r2SCAN gives tetragonal MgK2Cl4 in I4/mmm a hole self-trapping energy of 1.10 eV, a depth of the self-trapped hole's level of 3.00 eV and a hole hopping barrier of 0.21 eV. r2SCAN gives cubic ordered Ga0.875Al0.125P in F-43m (remark: no self-trapped carrier was found) a hole self-trapping energy of 0.00 eV. r2SCAN gives orthorhombic TeSeO4 in Ima2 a hole self-trapping energy of 0.54 eV and a depth of the self-trapped hole's level of 1.41 eV. r2SCAN predicts that orthorhombic ordered CdSe0.25S0.75 in Pmn2_1 (remark: no self-trapped carrier was found) has a hole self-trapping energy of 0.00 eV.